formula & symmetry & system & functional & result \\
\hline
PdTeO$_3$ & P2$_1$/m & -1% (001) biaxial strain & r2SCAN+rVV10 & a 3.845 Å; unit-cell parameter b 6.175 Å; unit-cell parameter c 6.447 Å; calculated density 6.289 g/cm³; ⟨d$_{NN}$⟩ 1.931 Å; smallest first-neighbour distance of tellurium 1.892 Å \\
MgNi2B2 & I4/mmm & - & MACE-MPA-0 (machine-learned potential) & volume 10 Å³/atom \\
Rh$_2$Cu$_2$Zn & R$\bar{3}$m & - & r2SCAN+rVV10 & volume 13 Å³/atom \\
Ba$_8$LaYS$_{10}$ & P4 & - & r2SCAN & formation enthalpy -2.4 eV per atom \\